First-principles data

Compound; Case; Theory; Remark; Result
a-In–Ga–Zn–O with cation ratio In:Ga:Zn = 2:2:1; "Ga atom (bonded to 4 O; 3.71 Å from the defect) (the lower in coupling of 2 such) at interstitial H (charge -1; as H on metal; nearest metals In at 1.9 Å, In at 1.9 Å, Zn at 3.0 Å, Ga at 3.3 Å and In at 3.4 Å)"; LAK on r2SCAN geometries; "such values missed their lab check; a learned potential made the glass; usually not the lowest form at this charge"; ⁷¹Ga quadrupolar coupling constant C_Q -17.8 MHz
amorphous Ga2O3; Ga atom (bonded to 5 O at 1.89 to 2.02 Å), defect-free, quenched sample 1; r2SCAN with semicore states; "such values missed their lab check; a learned potential made the glass"; ⁷¹Ga quadrupolar coupling constant C_Q 19.8 MHz
InGaZnO4 (amorphous, low density, 5.53 g/cm³); "Ga atom (bonded to 4 O; 2.27 Å from the defect) at interstitial H (charge +1; as a hydroxyl; nearest metals Ga at 2.3 Å, Ga at 2.3 Å, Zn at 2.5 Å, In at 2.9 Å and In at 3.0 Å)"; HSE06 on r2SCAN geometries; "such values missed their lab check; a learned potential made the glass; includes a lasting rearrangement of the glass; the sign means little, as η is near 1"; ⁷¹Ga quadrupolar coupling constant C_Q 14.8 MHz
a-In–Ga–Zn–O with cation ratio In:Ga:Zn = 1:3:6; Ga atom (bonded to 4 O at 1.80 to 1.87 Å) (the highest in coupling of 4 such), quenched, defect-free, sample ID 3; HSE06 on r2SCAN geometries; "such values missed their lab check; a learned potential made the glass"; ⁷¹Ga quadrupolar coupling constant C_Q 20.0 MHz
amorphous ternary oxide containing indium and gallium in a mole ratio of 2 to 1; "Ga atom (neighbours O at 1.81, 1.83, 1.85 and 1.88 Å; nearest metal In at 3.20 Å; 3.94 Å from the defect) at an O vacancy (charge +2; the missing O was bonded to 3 In and 1 Ga; nearest metals Ga at 2.1 Å, In at 2.4 Å, In at 2.6 Å, Ga at 3.2 Å and In at 3.3 Å)"; r2SCAN; "such values missed their lab check; a learned potential made the glass"; "⁷¹Ga quadrupolar coupling constant C_Q -11.1 MHz; quadrupolar asymmetry parameter η_Q 0.50"
amorphous ternary oxide containing indium and gallium in a mole ratio of 1 to 2; "Ga atom (bonded to 5 O; 2.04 Å from the defect) at an O vacancy (charge 0; the missing O was bonded to 1 In and 2 Ga; nearest metals Ga at 1.4 Å, Ga at 2.0 Å, In at 2.1 Å, Ga at 3.4 Å and Ga at 3.4 Å)"; LAK on r2SCAN geometries; "such values missed their lab check; a learned potential made the glass"; ⁷¹Ga quadrupolar coupling constant C_Q 25.4 MHz
a-In–Ga–Zn–O with cation ratio In:Ga:Zn = 5:1:6; "Ga atom (neighbours O at 1.84, 1.88 and 1.89 Å; H at 1.64 Å; nearest metal Zn at 3.08 Å; 1.64 Å from the defect) at an O vacancy holding one H (charge +1; as H on metal; the missing O was bonded to 1 In, 1 Ga and 1 Zn; nearest metals Ga at 1.8 Å, Zn at 2.0 Å, In at 2.5 Å, Zn at 3.3 Å and In at 3.8 Å)"; LAK on r2SCAN geometries; "such values missed their lab check; a learned potential made the glass; the sign means little, as η is near 1"; "⁷¹Ga quadrupolar coupling constant C_Q -16.5 MHz; quadrupolar asymmetry parameter η_Q 0.98"
amorphous ternary oxide containing gallium and zinc in a mole ratio of 5 to 1; "Ga atom (with a share of the trapped electrons; neighbours O at 1.91, 1.91 and 1.92 Å; nearest metal Ga at 2.48 Å; 2.0 Å from the defect) at an O vacancy holding one H (charge -1; as H on metal; the missing O was bonded to 3 Ga; nearest metals Ga at 1.3 Å, Ga at 2.0 Å, Ga at 2.4 Å, Ga at 3.0 Å and Ga at 3.5 Å)"; LAK on r2SCAN geometries; "such values missed their lab check; a learned potential made the glass; metals trap two of the electrons, and in HSE06 such forms are almost never as stable as charge +1; the sign means little, as η is near 1"; "⁷¹Ga quadrupolar coupling constant C_Q 28.7 MHz; quadrupolar asymmetry parameter η_Q 0.98"
amorphous ternary oxide containing indium and gallium in a mole ratio of 1 to 1; "Ga atom (bonded to 5 O; 3.37 Å from the defect) at interstitial H (charge -1; as H on metal; nearest metals In at 1.9 Å, In at 2.3 Å, In at 2.7 Å, In at 3.2 Å and Ga at 3.4 Å)"; HSE06 on r2SCAN geometries; "such values missed their lab check; a learned potential made the glass; usually not the lowest form at this charge"; ⁷¹Ga quadrupolar coupling constant C_Q -11.3 MHz
amorphous In-Ga-Zn oxide (In:Ga:Zn = 2:1:1); "Ga atom (bonded to 4 O; 3.22 Å from the defect) at an O vacancy holding one H (charge -1; as H on metal; the missing O was bonded to 2 In and 1 Ga; nearest metals Ga at 1.5 Å, In at 1.7 Å, In at 2.3 Å, Ga at 3.8 Å and In at 3.9 Å)"; HSE06 on r2SCAN geometries; "such values missed their lab check; a learned potential made the glass; metals trap two of the electrons, and in HSE06 such forms are almost never as stable as charge +1"; ⁷¹Ga quadrupolar coupling constant C_Q 17.6 MHz
a-In–Ga–Zn–O with cation ratio In:Ga:Zn = 3:1:2; "Ga atom (bonded to 4 O; 3.25 Å from the defect) (the higher in coupling of 2 such) at interstitial H (charge -1; as a hydroxyl; nearest metals Zn at 2.2 Å, In at 2.5 Å, In at 2.7 Å, Ga at 3.3 Å and Ga at 3.3 Å)"; LAK on r2SCAN geometries; "such values missed their lab check; a learned potential made the glass; the structure isn't a minimum in HSE06; it may ionize in a larger cell; metals trap two of the electrons, and in HSE06 such forms are almost never as stable as charge +1; includes a lasting rearrangement of the glass; the sign means little, as η is near 1"; ⁷¹Ga quadrupolar coupling constant C_Q -15.8 MHz
amorphous In-Ga-Zn oxide (In:Ga:Zn = 4:2:3); "Ga atom (bonded to 4 O; 2.99 Å from the defect) at an O vacancy holding one H (charge -1; as H on metal; the missing O was bonded to 3 In; nearest metals In at 1.7 Å, In at 2.1 Å, In at 2.3 Å, Ga at 3.0 Å and Zn at 3.1 Å)"; r2SCAN; "such values missed their lab check; a learned potential made the glass; it may ionize in a larger cell; metals trap two of the electrons, and in HSE06 such forms are almost never as stable as charge +1"; "⁷¹Ga quadrupolar coupling constant C_Q 6.6 MHz; quadrupolar asymmetry parameter η_Q 0.84"
a-In–Ga–Zn–O with cation ratio In:Ga:Zn = 2:3:1; "Ga atom (bonded to 4 O; 3.56 Å from the defect) at interstitial H (charge -1; as a hydroxyl; nearest metals Zn at 2.5 Å, Ga at 2.5 Å, Ga at 2.6 Å, Ga at 2.8 Å and Ga at 3.2 Å)"; r2SCAN; "such values missed their lab check; a learned potential made the glass; metals trap two of the electrons, and in HSE06 such forms are almost never as stable as charge +1"; "⁷¹Ga quadrupolar coupling constant C_Q 6.4 MHz; quadrupolar asymmetry parameter η_Q 0.60"
amorphous ternary oxide containing indium and gallium in a mole ratio of 3 to 1; "Ga atom (bonded to 5 O; 3.93 Å from the defect) at an O vacancy holding one H (charge -1; as H on metal; the missing O was bonded to 3 In and 1 Ga; nearest metals In at 2.0 Å, Ga at 2.1 Å, In at 2.5 Å, In at 3.3 Å and In at 3.6 Å)"; HSE06 on r2SCAN geometries; "such values missed their lab check; a learned potential made the glass; it may ionize in a larger cell; metals trap two of the electrons, and in HSE06 such forms are almost never as stable as charge +1; includes a lasting rearrangement of the glass"; ⁷¹Ga quadrupolar coupling constant C_Q -8.3 MHz
amorphous In-Ga-Zn oxide (In:Ga:Zn = 1:2:1); "Ga atom (bonded to 4 O; 3.85 Å from the defect) at an O vacancy holding two H (charge +2; as one H on metal and a hydroxyl; the missing O was bonded to 2 In, 1 Ga and 1 Zn; nearest metals Zn at 2.0 Å, Ga at 2.1 Å, In at 2.5 Å, In at 2.9 Å and Ga at 3.2 Å)"; r2SCAN; "such values missed their lab check; a learned potential made the glass; the sign means little, as η is near 1"; "⁷¹Ga quadrupolar coupling constant C_Q 17.6 MHz; quadrupolar asymmetry parameter η_Q 0.90"
a-In–Ga–Zn–O with cation ratio In:Ga:Zn = 1:3:2; Ga atom (bonded to 5 O at 1.87 to 2.22 Å), quenched, defect-free, sample ID 2; r2SCAN with semicore states; "such values missed their lab check; a learned potential made the glass"; ⁷¹Ga quadrupolar coupling constant C_Q 42.2 MHz
amorphous ternary oxide containing gallium and zinc in a mole ratio of 1 to 5; "Ga atom (bonded to 4 O; 3.97 Å from the defect) at an O vacancy holding one H (charge -1; as H on metal; the missing O was bonded to 4 Zn; nearest metals Zn at 1.8 Å, Zn at 1.8 Å, Zn at 2.2 Å, Zn at 2.7 Å and Zn at 3.3 Å)"; HSE06 on r2SCAN geometries; "such values missed their lab check; a learned potential made the glass; metals trap two of the electrons, and in HSE06 such forms are almost never as stable as charge +1"; ⁷¹Ga quadrupolar coupling constant C_Q -17.9 MHz
amorphous ternary oxide containing gallium and zinc in a mole ratio of 1 to 2; "Ga atom (bonded to 4 O; 3.12 Å from the defect) at an O vacancy (charge +2; the missing O was bonded to 1 Ga and 2 Zn; nearest metals Zn at 2.5 Å, Zn at 2.5 Å, Ga at 2.9 Å, Ga at 3.1 Å and Ga at 3.4 Å)"; HSE06 on r2SCAN geometries; "such values missed their lab check; a learned potential made the glass; includes a lasting rearrangement of the glass"; ⁷¹Ga quadrupolar coupling constant C_Q 25.3 MHz
amorphous ternary oxide containing gallium and zinc in a mole ratio of 2 to 1; "Ga atom (bonded to 4 O; 2.42 Å from the defect) at an O vacancy (charge 0; the missing O was bonded to 3 Ga; nearest metals Ga at 1.6 Å, Ga at 1.7 Å, Ga at 2.4 Å, Ga at 2.8 Å and Zn at 3.1 Å)"; r2SCAN; "such values missed their lab check; a learned potential made the glass; includes a lasting rearrangement of the glass"; "⁷¹Ga quadrupolar coupling constant C_Q -17.3 MHz; quadrupolar asymmetry parameter η_Q 0.61"
a-In–Ga–Zn–O with cation ratio In:Ga:Zn = 1:1:4; "Ga atom (neighbours O at 1.83, 1.83 and 1.85 Å; H at 1.69 Å; nearest metal Zn at 2.91 Å; 1.69 Å from the defect) at an O vacancy holding two H (charge +2; as one H on metal and a hydroxyl; the missing O was bonded to 1 Ga and 2 Zn; nearest metals Ga at 1.8 Å, Zn at 1.9 Å, Zn at 2.9 Å, Ga at 3.3 Å and Zn at 3.4 Å)"; HSE06 on r2SCAN geometries; "such values missed their lab check; a learned potential made the glass"; "⁷¹Ga quadrupolar coupling constant C_Q 12.5 MHz; quadrupolar asymmetry parameter η_Q 0.40"
amorphous In-Ga-Zn oxide (In:Ga:Zn = 1:4:1); Ga atom (bonded to 5 O at 1.85 to 2.04 Å), defect-free, quenched sample 2; r2SCAN; "such values missed their lab check; a learned potential made the glass"; "⁷¹Ga quadrupolar coupling constant C_Q -8.9 MHz; quadrupolar asymmetry parameter η_Q 0.30"
a-In–Ga–Zn–O with cation ratio In:Ga:Zn = 5:1:3; "Ga atom (bonded to 4 O and 1 H; to 4 O without the defect; 2.04 Å from the defect) at interstitial H (charge -1; as H on metal; nearest metals In at 1.8 Å, Ga at 2.0 Å, Ga at 2.6 Å, Zn at 2.8 Å and In at 3.4 Å)"; HSE06 on r2SCAN geometries; "such values missed their lab check; a learned potential made the glass; usually not the lowest form at this charge"; ⁷¹Ga quadrupolar coupling constant C_Q 14.5 MHz
a-In–Ga–Zn–O with cation ratio In:Ga:Zn = 3:1:1; "Ga atom (bonded to 4 O; to 5 O without the defect; 2.30 Å from the defect) at an O vacancy (charge +2; the missing O was bonded to 1 In and 2 Ga; nearest metals Ga at 2.0 Å, In at 2.1 Å, Ga at 2.3 Å, Zn at 2.7 Å and In at 3.4 Å)"; HSE06 on r2SCAN geometries; "such values missed their lab check; a learned potential made the glass"; ⁷¹Ga quadrupolar coupling constant C_Q -14.4 MHz
amorphous In-Ga-Zn oxide (In:Ga:Zn = 2:1:2); "Ga atom (bonded to 4 O; 3.74 Å from the defect) at an O vacancy (charge 0; the missing O was bonded to 1 In and 2 Ga; nearest metals Ga at 1.2 Å, In at 1.9 Å, Ga at 2.1 Å, Ga at 3.3 Å and Zn at 3.4 Å)"; LAK on r2SCAN geometries; "such values missed their lab check; a learned potential made the glass; it may ionize in a larger cell"; ⁷¹Ga quadrupolar coupling constant C_Q -18.4 MHz